Calculated properties

PBE0-D3(BJ)//ωB97X-D3(BJ) gives the gas-phase oxidative addition of HCl to RhH(PF3)3 to form RhH2Cl(PF3)3 (remark: the same calculation in ωB97M-V missed its lab check on activation energies) a H(TS) − H(separated reactants) at 298 K on the singlet (S = 0) surface of 10.5 kJ mol⁻¹.
r2SCAN-D4//ωB97X-D3(BJ) gives the gas-phase silylation VOCl3 + SiHCl3 → VO(SiCl3)Cl2 + HCl (remark: not checked against measurements) a H(TS) − H(separated reactants) at 298 K on the singlet (S = 0) surface of 163.6 kJ mol⁻¹.
PW6B95-D3(BJ)//ωB97X-D3(BJ) gives the silylation channel of the gas-phase BBr3 + SiHCl3 reaction leading to BBr2SiCl3 + HBr (remark: not checked against measurements) a H(TS) − H(separated reactants) at 298 K on the singlet (S = 0) surface of 148.6 kJ mol⁻¹.
ωB97M-V//ωB97X-D3(BJ) predicts that the reaction of SiBr3OCH3 with CH3OH to form SiBr2(OCH3)2 and HBr in the gas phase (remark: this method missed its lab check on activation energies) has a H(TS) − H(separated reactants) at 298 K on the singlet (S = 0) surface of 47.1 kJ mol⁻¹.
PBE0-D3(BJ)//ωB97X-D3(BJ) gives the reaction of Si(CH3)4 with PH3 to form CH3Si(CH3)2PH2 and CH4 in the gas phase (remark: the same calculation in ωB97M-V missed its lab check on activation energies) a H(TS) − H(separated reactants) at 298 K on the singlet (S = 0) surface of 262.9 kJ mol⁻¹.
CCSD(T)//ωB97X-D3(BJ) predicts that the ligand redistribution SnCl2(g) + SiH(CH3)3(g) → SnHCl(g) + SiCl(CH3)3(g) (remark: not checked against measurements; its basis overbinds saddles with such heavy atoms, so the barrier is probably too low) has a H(TS) − H(separated reactants) at 298 K on the singlet (S = 0) surface of 62.6 kJ mol⁻¹.
r2SCAN-D4//ωB97X-D3(BJ) predicts that the gas-phase reaction between Mo(N(CH3)2)4 and Si2H6 that forms MoH(N(CH3)2)3 and CH3N(CH3)SiH2SiH3 (remark: not checked against measurements; the saddle lies below the separated products) has a H(TS) − H(separated reactants) at 298 K on the singlet (S = 0) surface of 15.6 kJ mol⁻¹.
ωB97M-V//ωB97X-D3(BJ) predicts that the gas-phase oxygen transfer Mo(EtCp)2 + N2O → MoO(EtCp)2 + N2 (remark: this method missed its lab check on activation energies; a far lower saddle may exist) has a H(TS) − H(separated reactants) at 298 K on the singlet (S = 0) surface of -77.0 kJ mol⁻¹.
PW6B95-D3(BJ)//ωB97X-D3(BJ) predicts that the gas-phase ligand exchange Al(CH3)2Cl + BCl3 → Al(CH3)Cl2 + BCl2CH3 (remark: not checked against measurements) has a H(TS) − H(separated reactants) at 298 K on the singlet (S = 0) surface of 7.1 kJ mol⁻¹.
r2SCAN-D4//ωB97X-D3(BJ) gives the gas-phase ligand exchange Pt(acac)2 + SiH2I2 → Pt(acac)I + SiH2IOC(CH3)(CHC(CH3)(O)) (acac: acetylacetonate) (remark: not checked against measurements; a lower saddle may exist) a H(TS) − H(separated reactants) at 298 K on the singlet (S = 0) surface of 114.6 kJ mol⁻¹.
r2SCAN-D4//ωB97X-D3(BJ) predicts that the formation of AlH(CH2)(CH3) and HBr from AlH(CH3)2 and a free Br atom via gas-phase abstraction (remark: the same calculation in ωB97M-V missed its lab check on activation energies; the saddle lies below the separated products) has an activation enthalpy at 298 K relative to the separated reactants on the doublet surface of 4.0 kJ mol⁻¹.
CCSD(T)//ωB97X-D3(BJ) predicts that the gas-phase oxidative addition of SiHCl3 to PtCl2(CO)2 to form PtH(SiCl3)Cl2(CO)2 (remark: the same calculation in ωB97M-V missed its lab check on activation energies; its basis overbinds saddles with such heavy atoms, so the barrier is probably too low) has a H(TS) − H(separated reactants) at 298 K on the singlet (S = 0) surface of 107.9 kJ mol⁻¹.
PBE0-D3(BJ)//ωB97X-D3(BJ) gives the gas-phase reaction Hf(MeCp)2(CH3)2 + SiH(NH2)3 → HfH(MeCp)2(CH3) + Si(CH3)(NH2)3 (second reactant: a molecular model of a hydride on nitride; surface modeled: silicon nitride) (remark: not checked against measurements) a H(TS) − H(separated reactants) at 298 K on the singlet (S = 0) surface of 61.0 kJ mol⁻¹.
PBE0-D3(BJ)//ωB97X-D3(BJ) predicts that the gas-phase protolysis SiH2IOH + H2O → SiH2(OH)2 + HI (remark: the same calculation in ωB97M-V missed its lab check on activation energies) has a H(TS) − H(separated reactants) at 298 K on the singlet (S = 0) surface of 40.1 kJ mol⁻¹.
CCSD(T)//ωB97X-D3(BJ) predicts that the silylation channel of the gas-phase SiF4 + SiHCl3 reaction leading to SiCl3SiF3 + HF (remark: not checked against measurements) has a H(TS) − H(separated reactants) at 298 K on the singlet (S = 0) surface of 330.7 kJ mol⁻¹.
ωB97M-V//ωB97X-D3(BJ) gives the gas-phase protolysis Hf(N(CH3)2)4 + CH3CH(CH3)OH → Hf(CH3CH(CH3)O)(N(CH3)2)3 + HN(CH3)2 (remark: this method missed its lab check on activation energies) a H(TS) − H(separated reactants) at 298 K on the singlet (S = 0) surface of -50.4 kJ mol⁻¹.
PBE0-D3(BJ)//ωB97X-D3(BJ) gives the addition reaction Nb((CH3)3CN)(N(CH3)2)3(g) + CH3OH(g) → Nb((CH3)3CNH)(N(CH3)2)3(CH3O)(g) (remark: not checked against measurements) a H(TS) − H(separated reactants) at 298 K on the singlet (S = 0) surface of 14.1 kJ mol⁻¹.
PW6B95-D3(BJ)//ωB97X-D3(BJ) predicts that the gas-phase protolysis Ni(CH2CHCH2)Cp + PH3 → Ni(CH2CHCH2)(PH2) + CpH (remark: the same calculation in ωB97M-V missed its lab check on activation energies; the saddle lies below the separated products) has a H(TS) − H(separated reactants) at 298 K on the singlet (S = 0) surface of 95.7 kJ mol⁻¹.
PW6B95-D3(BJ)//ωB97X-D3(BJ) predicts that the ligand redistribution MoOCl4(g) + GeH4(g) → MoH(O)Cl3(g) + GeH3Cl(g) (remark: not checked against measurements) has a H(TS) − H(separated reactants) at 298 K on the singlet (S = 0) surface of 81.6 kJ mol⁻¹.
PBE0-D3(BJ)//ωB97X-D3(BJ) predicts that the reaction of Cu(dmap)2 with CH3 in the gas phase to form Cu(CH3N(CH3)CHCH(CH3)O)(dmap) + CH4 (dmap: 1-dimethylamino-2-propoxide) (remark: the same calculation in ωB97M-V missed its lab check on activation energies) has a H(TS) − H(separated reactants) at 298 K on the singlet (S = 0) surface of 138.7 kJ mol⁻¹.
r2SCAN-D4//ωB97X-D3(BJ) gives the reaction of PtClI(CO)2 with HI to form PtI2(CO)2 and HCl in the gas phase (remark: the same calculation in ωB97M-V missed its lab check on activation energies) a H(TS) − H(separated reactants) at 298 K on the singlet (S = 0) surface of 39.3 kJ mol⁻¹.
PW6B95-D3(BJ)//ωB97X-D3(BJ) predicts that gas-phase Rh(Me-amd)(CO)2 + Cl -> Rh(CH3NC(CH3)NCH2)(CO)2 + HCl (Me-amd: N,N'-dimethylacetamidinate) (remark: the same calculation in ωB97M-V missed its lab check on activation energies) has an activation enthalpy at 298 K relative to the separated reactants on the doublet surface of -76.9 kJ mol⁻¹.
ωB97M-V//ωB97X-D3(BJ) gives the reaction of Hf(CH3O)(NH2)3 with NH3 to form Hf(NH2)4 and CH3OH in the gas phase (remark: this method missed its lab check on activation energies; the saddle lies below the separated products) a H(TS) − H(separated reactants) at 298 K on the singlet (S = 0) surface of 33.7 kJ mol⁻¹.
PBE0-D3(BJ)//ωB97X-D3(BJ) gives the gas-phase protolysis Rh(C2H4)2Cp + CH3CH2OH → Rh(CH3CH2O)(C2H4)2 + CpH (remark: the same calculation in ωB97M-V missed its lab check on activation energies; the saddle lies below the separated products) a H(TS) − H(separated reactants) at 298 K on the singlet (S = 0) surface of 122.0 kJ mol⁻¹.
PW6B95-D3(BJ)//ωB97X-D3(BJ) predicts that the gas-phase protolysis Rh(C2H4)2(acac) + N2H4 → Rh(NH2NH)(C2H4)2 + Hacac (Hacac: acetylacetone (enol), acac: acetylacetonate) (remark: the same calculation in ωB97M-V missed its lab check on activation energies; the saddle lies below the separated products; a lower saddle may exist) has a H(TS) − H(separated reactants) at 298 K on the singlet (S = 0) surface of 89.5 kJ mol⁻¹.
r2SCAN-D4//ωB97X-D3(BJ) (ωB97X-V for some structures) gives the gas-phase oxidative addition of CH3CH2I to MoBr4 to form Mo(C2H5)Br4I (remark: the same calculation in ωB97M-V missed its lab check on activation energies; spin-contaminated; backside and radical paths weren't searched) a H(TS) − H(separated reactants) at 298 K on the singlet (S = 0) surface of 116.5 kJ mol⁻¹.
CCSD(T)//PBE0-D3(BJ) predicts that the gas-phase reaction IrBr3 + NH3 → IrBr2(NH2) + HBr (remark: not checked against measurements; a ground state's spin is unsure; the program warned about an electronic state; the products need a change of spin; the barrier from the reactants' complex may be much higher) has a one-step barrier height in enthalpy at 298 K with respect to the free reactants of 26.9 kJ mol⁻¹.
PBE0-D3(BJ)//ωB97X-D3(BJ) predicts that the gas-phase protolysis MnCp2 + HCl → MnCpCl + CpH (remark: the same calculation in ωB97M-V missed its lab check on activation energies; a ground state's spin is unsure; a lower saddle may exist) has an activation enthalpy at 298 K (from separated reactants, sextet path) of -5.5 kJ/mol.
ωB97M-V//ωB97X-D3(BJ) predicts that the gas-phase protolysis W(CH3)5Cl + HCl → W(CH3)4Cl2 + CH4 (remark: this method missed its lab check on activation energies) has a H(TS) − H(separated reactants) at 298 K on the singlet (S = 0) surface of 39.5 kJ mol⁻¹.
PBE0-D3(BJ)//ωB97X-D3(BJ) predicts that the gas-phase abstraction pathway from Ti(CH3)Cl3 + SiH3 to Ti(CH3)Cl2 + SiH3Cl (remark: the same calculation in ωB97M-V missed its lab check on activation energies) has an activation enthalpy at 298 K relative to the separated reactants on the doublet surface of -15.5 kJ mol⁻¹.
PW6B95-D3(BJ)//ωB97X-D3(BJ) predicts that the silylation channel of the gas-phase Al(CH3)3 + Si2Cl6 reaction leading to Al(SiCl3)(CH3)2 + SiCl3CH3 (remark: not checked against measurements) has a H(TS) − H(separated reactants) at 298 K on the singlet (S = 0) surface of 73.6 kJ mol⁻¹.
r2SCAN-D4//ωB97X-D3(BJ) gives the gas-phase protolysis Hf(N(CH3)2)4 + (CH3)3CNH2 → Hf((CH3)3CNH)(N(CH3)2)3 + HN(CH3)2 (remark: the same calculation in ωB97M-V missed its lab check on activation energies; the saddle lies below the separated products) a H(TS) − H(separated reactants) at 298 K on the singlet (S = 0) surface of -3.1 kJ mol⁻¹.